Relaxed structures from a DFT study of Zr at the coincidence interface of Rh(111) with O-terminated α-quartz SiO2(0001)

They can include metastable forms and reference structures, such as a clean host or a free molecule. Learned potentials proposed many of the starting structures, and made any amorphous part.

A periodic cell (O48Rh92Si20Zr), relaxed in r2SCAN with the first 25 atoms held:
161
Lattice="9.4058 2.3273 0 -6.7184 6.982 0 1.2485 0.1723 25.9086" pbc="T T T"
Si 6.759 2.801 22.11
Si -1.368 5.138 22.058
Si 3.538 5.823 22.062
Si 2.086 1.313 22.208
O 3.373 4.377 22.746
O -1.417 3.805 22.944
O 6.399 4.162 22.872
O -1.533 6.417 23.088
O -4.511 6.906 23.083
O 6.554 1.607 23.213
O 1.36 2.375 23.244
O 3.611 6.901 23.314
Rh -2.983 6.443 24.559
Rh 3.714 4.147 24.734
Rh -0.254 1.803 24.829
Rh 5.121 1.808 24.815
Rh 1.062 4.144 24.845
Rh 6.403 4.155 24.824
Rh -0.327 6.392 24.82
Rh 5.032 6.444 24.834
Rh 1.053 8.769 24.837
Rh 3.719 8.832 24.817
Rh 2.431 1.874 24.937
Rh -1.655 4.065 24.865
Rh 2.333 6.461 24.858
Rh 2.51 0.854 1.03
Rh 3.826 3.188 1.026
Rh 6.522 3.2 1.028
Rh -2.921 5.512 1.04
Rh -0.217 5.508 1.022
Rh 5.142 5.515 1.039
Rh 1.155 7.854 1.038
Rh -0.192 0.839 1.094
Rh -1.561 3.187 1.092
Rh 1.157 3.195 1.1
Rh 2.479 5.505 1.099
Rh -1.544 7.824 1.105
Rh 3.845 7.842 1.051
Rh -0.199 2.381 3.246
Rh 2.49 2.376 3.231
Rh 7.861 2.373 3.229
Rh -4.236 4.717 3.223
Rh 3.831 4.703 3.237
Rh 6.522 4.699 3.245
Rh -5.573 7.034 3.235
Rh -0.206 7.027 3.239
Rh 5.178 2.377 3.253
Rh -1.555 4.7 3.252
Rh 1.139 4.713 3.25
Rh -2.879 7.029 3.263
Rh 2.486 7.028 3.264
Rh 1.149 1.589 5.429
Rh 3.832 1.589 5.438
Rh 6.516 1.593 5.431
Rh -2.898 3.915 5.428
Rh -0.204 3.922 5.425
Rh 2.49 3.917 5.421
Rh 5.176 3.918 5.429
Rh 7.864 3.914 5.427
Rh -4.233 6.241 5.435
Rh -1.545 6.244 5.434
Rh 3.829 6.243 5.439
Rh 1.148 6.253 5.433
Rh 2.488 8.573 5.434
Rh -0.193 0.805 7.619
Rh 2.479 0.807 7.624
Rh -1.531 3.124 7.612
Rh 1.138 3.141 7.609
Rh 3.821 3.135 7.624
Rh 6.527 3.132 7.619
Rh -2.891 5.453 7.624
Rh -0.196 5.461 7.61
Rh 2.493 5.462 7.627
Rh 5.182 5.467 7.618
Rh -1.544 7.783 7.63
Rh 1.153 7.783 7.626
Rh 3.827 7.794 7.631
Rh -0.196 2.326 9.778
Rh 2.493 2.346 9.807
Rh 7.868 2.307 9.824
Rh 5.184 2.354 9.753
Rh 6.521 4.646 9.82
Rh -1.555 4.656 9.768
Rh 1.191 4.693 9.82
Rh 3.831 4.684 9.77
Rh -5.568 6.979 9.833
Rh -2.893 6.984 9.782
Rh -0.2 6.986 9.78
Rh 2.473 7 9.844
Rh 5.171 7.001 9.816
Rh 3.822 1.54 11.875
Rh 1.175 1.571 11.926
Rh 6.495 1.589 11.917
Rh -2.898 3.863 11.929
Rh -0.177 3.894 11.887
Rh 5.146 3.932 11.923
Rh -1.544 6.169 11.895
Rh 3.808 6.228 11.925
Rh 7.861 3.837 11.952
Rh 2.493 3.899 12.009
Rh -4.206 6.213 12.048
Rh 2.535 8.531 12.005
Rh 1.103 6.241 12.059
O 5.025 1.444 13.659
O 3.919 3.804 13.702
O 6.51 5.891 13.988
O 2.938 8.524 14.012
O 7.977 3.644 14.051
Zr -0.768 3.231 14.218
O 0.526 6.668 14.15
O -3.59 6.194 14.393
Rh -1.534 6.6 14.386
Si 4.381 2.606 14.676
O 0.956 4.079 14.786
Si 8.956 2.638 14.898
Si -3.333 4.734 15.003
Si 1.234 5.617 15.166
O 2.792 5.964 15.345
O 0.555 1.515 15.516
O 3.203 1.897 15.535
O -1.692 4.886 15.603
O 5.569 3.095 15.654
O 8.037 2.095 16.108
O 5.201 6.462 16.195
Si 1.916 1.605 16.461
Si 6.626 2.556 16.75
O 0.526 5.693 16.66
Si 3.688 6.111 16.671
Si -0.853 4.984 17.07
O -4.76 7.172 17.254
O -0.749 8.257 17.439
O -0.943 3.445 17.506
O 3.595 4.746 17.52
O 1.853 2.766 17.584
O 3.179 7.327 17.582
O 6.877 3.72 17.819
O -1.613 5.911 18.115
Si 3.836 8.589 18.34
Si 2.581 3.909 18.471
Si 7.47 5.002 18.563
Si -1.065 7.327 18.705
O 9.318 2.396 19.012
O 6.248 5.949 18.967
O 1.407 4.811 19.107
O -2.309 7.935 19.494
O 4.828 8.073 19.486
O 0.259 7.108 19.599
O 3.464 3.357 19.689
O -1.055 2.313 19.858
Si 5.702 6.902 20.156
Si 9.124 3.302 20.339
Si 1.04 5.861 20.286
Si 4.3 2.232 20.473
O 5.796 2.706 20.804
O 1.209 1.277 20.861
O -2.487 5.284 20.916
O 2.354 6.334 21.064
O 4.87 5.985 21.166
O 0.068 5.156 21.335
O 8.272 2.631 21.524
O 3.574 1.75 21.812

A periodic cell (O48Rh91Si20Zr), relaxed in r2SCAN with the first 25 atoms held:
160
Lattice="9.4058 2.3273 0 -6.7184 6.982 0 1.2485 0.1723 25.9086" pbc="T T T"
Si 6.759 2.801 22.11
Si -1.368 5.138 22.058
Si 3.538 5.823 22.062
Si 2.086 1.313 22.208
O 3.373 4.377 22.746
O -1.417 3.805 22.944
O 6.399 4.162 22.872
O -1.533 6.417 23.088
O -4.511 6.906 23.083
O 6.554 1.607 23.213
O 1.36 2.375 23.244
O 3.611 6.901 23.314
Rh -2.983 6.443 24.559
Rh 3.714 4.147 24.734
Rh -0.254 1.803 24.829
Rh 5.121 1.808 24.815
Rh 1.062 4.144 24.845
Rh 6.403 4.155 24.824
Rh -0.327 6.392 24.82
Rh 5.032 6.444 24.834
Rh 1.053 8.769 24.837
Rh 3.719 8.832 24.817
Rh 2.431 1.874 24.937
Rh -1.655 4.065 24.865
Rh 2.333 6.461 24.858
Rh 2.5 0.873 1.044
Rh 3.817 3.204 1.033
Rh 6.513 3.214 1.037
Rh -2.932 5.527 1.048
Rh -0.226 5.522 1.028
Rh 5.132 5.53 1.042
Rh 1.145 7.868 1.047
Rh -0.201 0.857 1.102
Rh -1.571 3.204 1.103
Rh 1.148 3.211 1.108
Rh 2.468 5.523 1.109
Rh -1.554 7.839 1.113
Rh 3.833 7.86 1.059
Rh 2.468 2.409 3.25
Rh 7.838 2.406 3.241
Rh 3.81 4.735 3.248
Rh -4.257 4.751 3.233
Rh -0.22 2.411 3.262
Rh 5.157 2.41 3.265
Rh -1.577 4.732 3.27
Rh 1.116 4.746 3.265
Rh 6.5 4.733 3.258
Rh -5.594 7.063 3.255
Rh -2.899 7.063 3.282
Rh -0.227 7.059 3.253
Rh 2.463 7.06 3.284
Rh -2.927 3.965 5.446
Rh -0.23 3.972 5.45
Rh 2.456 3.966 5.448
Rh 5.141 3.973 5.443
Rh 1.118 1.643 5.452
Rh 3.801 1.64 5.459
Rh 6.478 1.639 5.452
Rh 7.835 3.961 5.456
Rh -4.264 6.295 5.46
Rh -1.571 6.289 5.46
Rh 1.12 6.298 5.459
Rh 3.796 6.293 5.453
Rh 2.455 8.621 5.456
Rh -0.245 0.878 7.633
Rh -1.574 3.2 7.641
Rh 6.481 3.2 7.638
Rh -0.229 5.526 7.646
Rh 5.141 5.524 7.618
Rh -1.58 7.85 7.649
Rh 2.442 0.864 7.653
Rh 1.101 3.201 7.655
Rh 3.779 3.195 7.651
Rh -2.92 5.515 7.651
Rh 2.447 5.519 7.685
Rh 1.112 7.854 7.65
Rh 3.788 7.852 7.658
Rh -0.266 2.409 9.82
Rh 5.124 2.429 9.782
Rh 3.77 4.743 9.827
Rh 6.464 4.734 9.849
Rh -5.609 7.065 9.838
Rh -2.963 7.05 9.835
Rh -0.262 7.075 9.805
Rh 5.119 7.097 9.81
Rh 2.457 2.405 9.855
Rh 7.788 2.405 9.865
Rh -1.574 4.717 9.851
Rh 1.127 4.742 9.897
Rh 2.428 7.075 9.876
Rh 1.119 1.696 11.917
Rh -2.923 3.972 11.914
Rh 5.126 4.02 11.947
Rh -1.619 6.246 11.924
Rh 3.742 6.362 11.946
Rh 3.729 1.566 11.968
Rh 6.389 1.692 11.968
Rh -0.231 4.018 12.043
Rh 7.813 3.978 12.001
Rh 1.047 6.412 12.047
Rh 2.405 8.658 11.965
Rh 2.446 4.001 12.209
Zr -4.432 6.323 12.828
O 5.081 1.451 13.748
O 4.016 3.794 13.748
O 5.401 6.564 13.674
O 1.162 4.104 13.827
O 3.16 8.968 13.923
O 8.122 4.06 13.952
O 0.468 6.64 14.127
Rh -1.553 6.583 14.436
Si 4.497 2.638 14.77
Si 9.083 3.125 14.824
Si 1.256 5.391 14.828
O -3.592 6.406 14.802
Si -3.48 4.785 15.1
O 2.733 5.907 15.262
O -1.857 4.691 15.407
O 0.83 1.687 15.529
O 5.72 3.18 15.658
O 3.405 1.969 15.752
O 8.223 2.404 16.001
O 0.557 4.972 16.245
O 5.122 6.412 16.277
Si 2.052 1.57 16.562
Si 3.568 6.072 16.638
Si 6.784 2.558 16.705
Si -0.918 4.673 16.793
O -0.448 8.081 17.17
O -4.73 7.093 17.278
O -1.1 3.222 17.417
O 3.504 4.708 17.475
O 3.07 7.31 17.537
O 1.896 2.633 17.76
O -1.418 5.809 17.827
O 6.802 3.511 18
Si 3.8 8.53 18.322
Si 2.599 3.859 18.515
Si -0.929 7.234 18.462
Si 7.401 4.881 18.585
O 9.314 2.359 19.028
O 6.218 5.875 18.988
O 1.416 4.747 19.139
O -2.16 7.955 19.222
O 0.296 7.044 19.496
O 4.788 7.984 19.464
O 3.567 3.358 19.691
O -1.068 2.289 19.868
Si 5.704 6.862 20.158
Si 9.117 3.28 20.343
Si 1.05 5.838 20.271
Si 4.363 2.131 20.358
O 5.821 2.619 20.809
O 1.188 1.275 20.877
O -2.471 5.269 20.887
O 2.369 6.324 21.045
O 4.898 5.98 21.217
O 0.078 5.195 21.36
O 8.279 2.624 21.55
O 3.575 1.615 21.664

A periodic cell (O48Rh92Si20Zr), relaxed in r2SCAN with the first 25 atoms held:
161
Lattice="9.4058 2.3273 0 -6.7184 6.982 0 1.2485 0.1723 25.9086" pbc="T T T"
Si 6.759 2.801 22.11
Si -1.368 5.138 22.058
Si 3.538 5.823 22.062
Si 2.086 1.313 22.208
O 3.373 4.377 22.746
O -1.417 3.805 22.944
O 6.399 4.162 22.872
O -1.533 6.417 23.088
O -4.511 6.906 23.083
O 6.554 1.607 23.213
O 1.36 2.375 23.244
O 3.611 6.901 23.314
Rh -2.983 6.443 24.559
Rh 3.714 4.147 24.734
Rh -0.254 1.803 24.829
Rh 5.121 1.808 24.815
Rh 1.062 4.144 24.845
Rh 6.403 4.155 24.824
Rh -0.327 6.392 24.82
Rh 5.032 6.444 24.834
Rh 1.053 8.769 24.837
Rh 3.719 8.832 24.817
Rh 2.431 1.874 24.937
Rh -1.655 4.065 24.865
Rh 2.333 6.461 24.858
Rh 2.531 0.864 1.03
Rh 3.847 3.197 1.027
Rh 6.542 3.209 1.03
Rh -2.898 5.517 1.044
Rh -0.198 5.512 1.021
Rh 5.162 5.523 1.037
Rh 1.176 7.862 1.037
Rh 3.87 7.852 1.049
Rh -0.169 0.845 1.093
Rh -1.537 3.195 1.096
Rh 1.181 3.203 1.1
Rh 2.502 5.515 1.102
Rh -1.522 7.832 1.106
Rh -0.151 2.393 3.248
Rh 2.539 2.394 3.229
Rh 7.904 2.39 3.226
Rh -4.189 4.734 3.224
Rh 1.187 4.73 3.244
Rh 3.876 4.719 3.239
Rh 6.568 4.717 3.247
Rh -5.526 7.048 3.232
Rh -0.159 7.041 3.234
Rh 5.227 2.39 3.258
Rh -1.506 4.714 3.258
Rh -2.832 7.045 3.265
Rh 2.531 7.048 3.271
Rh 1.22 1.612 5.429
Rh 3.897 1.614 5.441
Rh 6.585 1.617 5.429
Rh -2.829 3.941 5.432
Rh -0.136 3.939 5.428
Rh 2.556 3.939 5.426
Rh 5.24 3.945 5.426
Rh 7.935 3.944 5.429
Rh -4.162 6.267 5.439
Rh -1.477 6.262 5.435
Rh 1.221 6.272 5.429
Rh 3.899 6.269 5.437
Rh 2.564 8.597 5.433
Rh -0.094 0.841 7.603
Rh 2.579 0.836 7.633
Rh -1.443 3.157 7.643
Rh 1.231 3.167 7.614
Rh 3.899 3.173 7.614
Rh 6.618 3.164 7.611
Rh -2.788 5.484 7.637
Rh -0.1 5.479 7.58
Rh 2.576 5.501 7.647
Rh 5.264 5.499 7.606
Rh -1.451 7.814 7.631
Rh 1.244 7.822 7.613
Rh 3.922 7.827 7.647
Rh 5.261 2.425 9.723
Rh -0.076 6.956 9.727
Rh -0.077 2.394 9.84
Rh 2.61 2.378 9.83
Rh 8.019 2.407 9.756
Rh -1.433 4.687 9.835
Rh 1.285 4.68 9.8
Rh 3.932 4.717 9.794
Rh 6.64 4.706 9.777
Rh -2.774 7.024 9.803
Rh 5.282 7.044 9.789
Rh -5.453 7.029 9.854
Rh 2.613 7.043 9.894
Rh -0.082 8.541 11.716
Rh 1.282 1.611 11.941
Rh 3.985 1.599 11.913
Rh -2.747 3.939 11.925
Rh 5.343 3.909 11.906
Rh 1.288 6.226 11.943
Rh -0.028 3.926 11.986
Rh 8.011 3.991 12.008
Rh -1.45 6.257 11.964
Rh 3.974 6.265 11.98
Rh 2.713 3.87 12.114
Rh -4.128 6.273 12.05
Rh 2.63 8.6 12.055
O 0.819 5.032 13.596
O 5.494 5.796 13.612
O 4.644 1.55 13.912
Zr 6.876 2.005 14.016
O 7.868 3.976 14.131
O 3.242 3.754 14.241
O -3.904 6.068 14.218
O 2.369 8.787 14.18
Rh -1.958 6.614 14.499
Si 5.689 6.866 14.798
O 0.014 7.136 14.913
Si 4.054 2.656 15.003
Si 8.995 3.201 15.017
Si 0.931 5.779 15.004
O -2.135 4.711 15.373
O 0.874 1.665 15.519
O 2.399 6.231 15.451
O 5.58 3.048 15.634
O 4.888 6.393 16.111
O 3.4 1.738 16.163
O 0.334 4.844 16.188
O 8.055 2.695 16.29
Si 1.924 1.467 16.747
Si -1.166 4.678 16.726
Si 3.412 6.06 16.68
Si 6.568 2.685 16.929
O 3.326 4.57 17.314
O -4.948 6.953 17.312
O -1.313 3.225 17.378
O -0.511 8.196 17.393
O -1.534 5.851 17.781
O 3.063 7.121 17.849
O 1.695 2.538 17.918
O 6.418 3.707 18.13
Si 2.514 3.805 18.506
Si -1.031 7.202 18.545
Si 3.673 8.471 18.484
Si 7.238 5.001 18.637
O 6.133 6.095 18.98
O 9.185 2.382 19.071
O 1.396 4.753 19.138
O -2.266 7.898 19.31
O 3.575 3.357 19.626
O 0.201 6.98 19.557
O 4.691 8.139 19.678
O 8.234 4.665 19.858
Si 5.652 6.98 20.237
Si 1.036 5.812 20.296
Si 4.342 2.148 20.373
Si 9.072 3.362 20.362
O 5.817 2.61 20.802
O 1.157 1.348 20.873
O -2.466 5.333 20.899
O 2.369 6.318 21.035
O 4.913 5.992 21.243
O 0.093 5.135 21.387
O 8.283 2.672 21.573
O 3.562 1.667 21.689

A periodic cell (O48Rh91Si20Zr), relaxed in r2SCAN with the first 25 atoms held:
160
Lattice="9.4058 2.3273 0 -6.7184 6.982 0 1.2485 0.1723 25.9086" pbc="T T T"
Si 6.759 2.801 22.11
Si -1.368 5.138 22.058
Si 3.538 5.823 22.062
Si 2.086 1.313 22.208
O 3.373 4.377 22.746
O -1.417 3.805 22.944
O 6.399 4.162 22.872
O -1.533 6.417 23.088
O -4.511 6.906 23.083
O 6.554 1.607 23.213
O 1.36 2.375 23.244
O 3.611 6.901 23.314
Rh -2.983 6.443 24.559
Rh 3.714 4.147 24.734
Rh -0.254 1.803 24.829
Rh 5.121 1.808 24.815
Rh 1.062 4.144 24.845
Rh 6.403 4.155 24.824
Rh -0.327 6.392 24.82
Rh 5.032 6.444 24.834
Rh 1.053 8.769 24.837
Rh 3.719 8.832 24.817
Rh 2.431 1.874 24.937
Rh -1.655 4.065 24.865
Rh 2.333 6.461 24.858
Rh 2.531 0.876 1.04
Rh 3.846 3.207 1.034
Rh 6.541 3.218 1.035
Rh -0.198 5.523 1.032
Rh 5.162 5.534 1.044
Rh 1.176 7.87 1.045
Rh -0.169 0.859 1.102
Rh -1.539 3.207 1.1
Rh 1.18 3.216 1.106
Rh -2.898 5.531 1.053
Rh 2.503 5.528 1.108
Rh -1.522 7.844 1.115
Rh 3.869 7.865 1.055
Rh 2.538 2.419 3.239
Rh 7.905 2.414 3.235
Rh -4.191 4.757 3.233
Rh -0.155 2.421 3.26
Rh 5.227 2.417 3.269
Rh -1.512 4.739 3.279
Rh 3.876 4.744 3.255
Rh 6.566 4.741 3.258
Rh 1.184 4.752 3.262
Rh -5.526 7.072 3.252
Rh -2.831 7.073 3.283
Rh -0.156 7.063 3.256
Rh 2.532 7.07 3.281
Rh 1.218 1.654 5.445
Rh 6.587 1.656 5.442
Rh -2.831 3.977 5.448
Rh 2.559 3.979 5.443
Rh 7.934 3.977 5.446
Rh 3.899 1.656 5.458
Rh -0.14 3.979 5.457
Rh 5.241 3.982 5.457
Rh -4.168 6.306 5.458
Rh -1.475 6.309 5.462
Rh 1.23 6.306 5.458
Rh 3.9 6.306 5.461
Rh 2.56 8.637 5.455
Rh -0.105 0.892 7.643
Rh 2.574 0.889 7.648
Rh -1.436 3.213 7.648
Rh 1.243 3.225 7.625
Rh 6.611 3.211 7.641
Rh -2.798 5.529 7.642
Rh -0.094 5.541 7.634
Rh 5.263 5.534 7.646
Rh -1.45 7.859 7.641
Rh 1.247 7.87 7.633
Rh 3.917 3.22 7.665
Rh 2.577 5.536 7.687
Rh 3.915 7.864 7.674
Rh -0.071 2.442 9.834
Rh 2.623 2.434 9.833
Rh 7.982 2.425 9.808
Rh 5.294 2.468 9.817
Rh -1.412 4.734 9.839
Rh 6.614 4.747 9.827
Rh -2.786 7.081 9.791
Rh -0.081 7.083 9.772
Rh 5.286 7.075 9.801
Rh 1.302 4.752 9.887
Rh -5.45 7.08 9.871
Rh 2.613 7.066 9.921
Rh 3.959 4.723 9.958
Rh 3.966 1.667 11.907
Rh 6.66 1.692 11.89
Rh -2.711 4.041 11.898
Rh 8.064 3.988 11.92
Rh -1.433 6.347 11.881
Rh 1.33 1.673 11.961
Rh -0.089 4.021 12.025
Rh 3.985 6.38 11.983
Rh 2.618 8.689 12.018
Rh -4.116 6.34 12.08
Rh 1.208 6.403 12.053
Rh 2.584 4.057 12.191
Zr 5.519 4.062 12.722
O 5.542 5.943 13.673
O 4.902 1.467 13.815
O 1.113 4.113 13.777
O 7.442 3.801 13.917
O 3.871 3.762 13.978
O 2.63 8.848 13.973
O 0.325 6.644 14.153
O -3.771 6.174 14.271
Rh -1.717 6.528 14.334
Si 8.612 3.027 14.799
Si 1.088 5.376 14.824
Si 4.174 2.474 14.912
Si -3.657 4.674 14.891
O 2.542 5.909 15.276
O -2.056 4.697 15.377
O 0.351 1.681 15.457
O 2.959 1.733 15.607
O 5.295 3 15.934
O 7.874 2.372 16.078
O 4.919 6.458 16.147
O 0.365 4.861 16.199
Si 1.607 1.493 16.462
Si 3.423 6.009 16.617
Si -1.112 4.564 16.748
Si 6.49 2.438 16.863
O -5.093 7.001 17.133
O -1.339 3.083 17.303
O -0.633 7.92 17.255
O 3.366 4.583 17.363
O 1.669 2.558 17.677
O 2.947 7.138 17.664
O -1.527 5.628 17.895
O 6.607 3.399 18.145
Si 3.671 8.428 18.324
Si 2.507 3.715 18.433
Si -1.021 7.037 18.541
Si 7.285 4.791 18.586
O 6.145 5.824 19.005
O 9.235 2.256 19.098
O 1.409 4.606 19.188
O -2.194 7.757 19.372
O 4.808 7.996 19.384
O 3.557 3.168 19.516
O 0.278 6.902 19.481
O -1.076 2.254 19.798
Si 5.693 6.877 20.138
Si 9.108 3.27 20.346
Si 1.062 5.739 20.278
Si 4.361 2.058 20.358
O 5.805 2.599 20.813
O 1.186 1.268 20.868
O -2.453 5.252 20.861
O 2.375 6.284 21.022
O 4.896 6.03 21.232
O 0.098 5.151 21.405
O 8.283 2.653 21.579
O 3.568 1.658 21.699

A periodic cell (O48Rh91Si20Zr), relaxed in r2SCAN with the first 25 atoms held:
160
Lattice="9.4058 2.3273 0 -6.7184 6.982 0 1.2485 0.1723 25.9086" pbc="T T T"
Si 6.759 2.801 22.11
Si -1.368 5.138 22.058
Si 3.538 5.823 22.062
Si 2.086 1.313 22.208
O 3.373 4.377 22.746
O -1.417 3.805 22.944
O 6.399 4.162 22.872
O -1.533 6.417 23.088
O -4.511 6.906 23.083
O 6.554 1.607 23.213
O 1.36 2.375 23.244
O 3.611 6.901 23.314
Rh -2.983 6.443 24.559
Rh 3.714 4.147 24.734
Rh -0.254 1.803 24.829
Rh 5.121 1.808 24.815
Rh 1.062 4.144 24.845
Rh 6.403 4.155 24.824
Rh -0.327 6.392 24.82
Rh 5.032 6.444 24.834
Rh 1.053 8.769 24.837
Rh 3.719 8.832 24.817
Rh 2.431 1.874 24.937
Rh -1.655 4.065 24.865
Rh 2.333 6.461 24.858
Rh 2.499 0.859 1.043
Rh 3.816 3.192 1.033
Rh 6.511 3.204 1.036
Rh -2.932 5.516 1.049
Rh -0.227 5.509 1.029
Rh 5.131 5.521 1.047
Rh 1.145 7.857 1.047
Rh -0.203 0.845 1.101
Rh -1.572 3.193 1.103
Rh 1.145 3.197 1.113
Rh 2.467 5.508 1.108
Rh -1.556 7.827 1.114
Rh 3.832 7.847 1.066
Rh 7.84 2.383 3.239
Rh -4.261 4.727 3.246
Rh 3.808 4.712 3.247
Rh -0.227 7.035 3.249
Rh -0.22 2.389 3.265
Rh 2.469 2.387 3.254
Rh 5.159 2.385 3.266
Rh -1.579 4.706 3.274
Rh 1.117 4.724 3.268
Rh 6.497 4.706 3.261
Rh -5.594 7.043 3.256
Rh -2.9 7.039 3.285
Rh 2.461 7.04 3.287
Rh 5.14 3.933 5.448
Rh 7.834 3.929 5.447
Rh 1.12 1.61 5.462
Rh 3.8 1.605 5.464
Rh 6.484 1.607 5.452
Rh -2.925 3.927 5.451
Rh -0.23 3.934 5.459
Rh 2.454 3.929 5.454
Rh -4.257 6.256 5.469
Rh -1.572 6.257 5.457
Rh 1.116 6.262 5.456
Rh 3.792 6.255 5.466
Rh 2.459 8.591 5.459
Rh -0.241 0.817 7.629
Rh -1.567 3.14 7.646
Rh 3.781 3.16 7.649
Rh -2.932 5.471 7.647
Rh -0.228 5.479 7.639
Rh 5.134 5.479 7.636
Rh 2.434 0.835 7.663
Rh 6.486 3.145 7.655
Rh 1.094 3.166 7.682
Rh 2.447 5.475 7.667
Rh -1.582 7.802 7.659
Rh 1.11 7.801 7.652
Rh 3.778 7.805 7.664
Rh 5.106 2.377 9.789
Rh -1.583 4.658 9.83
Rh 6.449 4.684 9.819
Rh -5.62 7.004 9.82
Rh -2.944 7.005 9.81
Rh -0.249 6.998 9.805
Rh 5.107 7.027 9.81
Rh -0.25 2.384 9.87
Rh 2.4 2.366 9.898
Rh 7.798 2.355 9.873
Rh 3.727 4.696 9.851
Rh 2.426 7.023 9.917
Rh 1.08 4.68 9.967
Rh 3.766 1.568 11.915
Rh -2.983 3.896 11.909
Rh 5.126 3.919 11.938
Rh 7.735 3.904 11.948
Rh -1.561 6.18 11.897
Rh 1.143 1.496 12
Rh 6.409 1.598 11.977
Rh 3.759 6.293 12.015
Rh 2.453 8.595 12.014
Rh 2.408 3.963 12.149
Rh -4.2 6.202 12.073
Rh 1.066 6.377 12.052
Zr -0.305 3.769 12.604
O 5.063 1.398 13.715
O 9.834 2.607 13.684
O 3.904 3.682 13.685
O 5.576 5.934 13.726
O -1.162 2.343 13.928
O 1.193 4.167 13.991
O 0.456 6.686 14.159
O -3.638 6.194 14.298
Rh -1.606 6.527 14.365
Si 4.403 2.558 14.721
Si 9.03 3.511 14.773
Si -3.514 4.668 14.876
Si 1.256 5.503 14.93
O 2.746 5.991 15.289
O -1.884 4.721 15.375
O 3.321 1.816 15.658
O 0.71 1.9 15.713
O 8.068 2.622 15.723
O 5.543 3.18 15.664
O 5.116 6.558 16.215
O 0.522 5.107 16.325
Si 2.016 1.603 16.594
Si 6.727 2.647 16.622
Si 3.613 6.143 16.647
Si -0.983 4.785 16.786
O -4.789 7.106 17.24
O -0.341 8.149 17.164
O -1.106 3.35 17.456
O 3.558 4.765 17.473
O 3.056 7.331 17.58
O 2.035 2.649 17.807
O -1.505 5.942 17.781
O 6.808 3.61 17.904
Si 3.785 8.564 18.334
Si -0.923 7.323 18.433
Si 2.659 3.931 18.531
Si 7.384 4.949 18.573
O 9.299 2.406 19.02
O 6.181 5.918 18.98
O 1.439 4.796 19.116
O 4.563 1.097 19.157
O 0.26 7.058 19.503
O 4.785 8.047 19.482
O 3.599 3.473 19.748
O -1.109 2.309 19.864
Si 5.689 6.903 20.161
Si 9.1 3.316 20.345
Si 1.04 5.859 20.265
Si 4.361 2.19 20.354
O 5.83 2.629 20.808
O 1.17 1.304 20.884
O -2.475 5.287 20.891
O 2.354 6.334 21.06
O 4.89 6.008 21.215
O 0.071 5.186 21.344
O 3.567 1.617 21.635
O 8.28 2.638 21.551
